Calculated properties

1. thermal ALD of NiAl on Al-terminated NiAl(100) from Ni(dmap)2, then Al(CH3)2Cl, then H2, doses: 10 Pa for 2 s then 100 Pa for 10 s then 100 Pa for 10 s, with 5 s purges, dmap: 1-dimethylamino-2-propoxide: a mean-field microkinetic model on rev-vdW-DF2 (worse than guessing on published processes) (remark: this model missed its lab check; growth from the precursor alone may be false; the precursor already loosens a ligand as it lands; the model has no sink for the precursor's carbon, so any that stays limits growth; saturation is unsure, as dense layers rebuild the surface; no growth of NiAl, with solid C favoured; that may be false, as this functional puts deposition too far uphill; not yet steady; a gap in growth may be false, as a full layer can jam in the model) net GPC (Al, 200 °C) 0.14 atoms/nm², net GPC (Ni, 200 °C) 0.045 atoms/nm²
2. thermal ALD of ZrAl3 on Al-terminated D023-ZrAl3(110) from ZrI4, then Al(N(CH3)2)3, then H2, doses: 10 Pa for 2 s then 100 Pa for 10 s then 100 Pa for 10 s, with 5 s purges: a mean-field microkinetic model on r2SCAN+rVV10//rev-vdW-DF2 (worse than guessing on published processes) (remark: this model missed its lab check; saturation is unsure, as dense layers rebuild the surface; no growth of ZrAl3, with solid ZrC favoured; that may be false, as this functional puts deposition too far uphill; not yet steady) net GPC (Al, 200 °C) 0.023 atoms/nm², net GPC (Zr, 200 °C) 0.032 atoms/nm²
3. thermal ALD, film: Ni<sub>2</sub>Al<sub>3</sub>, starting surface: Ni<sub>2</sub>Al<sub>3</sub>(10-11), Al-terminated, pulse sequence: Ni(CO)<sub>4</sub>, Al(CH<sub>3</sub>)<sub>3</sub>, doses: 10 Pa for 2 s then 100 Pa for 10 s, with 5 s purges: a mean-field microkinetic model on r2SCAN+rVV10//rev-vdW-DF2 (worse than guessing on published processes) (remark: this model missed its lab check; growth from the precursor alone may be false; the model has no sink for the precursor's carbon, so any that stays limits growth; saturation is unsure, as dense layers rebuild the surface; the cycles deposit an excess of the co-reactant's metal, with solid C favoured; the co-reactant alone keeps depositing its own metal; the precursor alone deposits more if its residues can form a compound; not yet steady) net GPC (Al, 400 °C) 58 atoms/nm², net GPC (Ni, 400 °C) 0.00 atoms/nm²
4. RuCl4/Al(CH3CH(CH2)CH3)3 thermal ALD process for RuAl on Al/Ru-terminated RuAl(110), doses: 10 Pa for 2 s then 100 Pa for 10 s, with 5 s purges: a mean-field microkinetic model on optB88-vdW//rev-vdW-DF2 (worse than guessing on published processes) (remark: this model missed its lab check; growth from the precursor alone may be false; self-limited growth, off the film's composition, with solid C favoured; the amount may depend on the film's assumed reach) net GPC (Al, 300 °C) 32 atoms/nm², net GPC (Ru, 300 °C) 16 atoms/nm²